| Formula | System | Method | Remark | O contribution to the valence band maximum | Ti contribution to the conduction band minimum | O contribution to the conduction band minimum |
|---|---|---|---|---|---|---|
| a (001) superlattice of perovskite SrTiO3 and SrHfO3 | 1 and 3 cation planes in turn, stress-free, space group Pc | r²SCAN+rVV10 | not checked against measurements | 0.96 | 0.85 | 0.12 |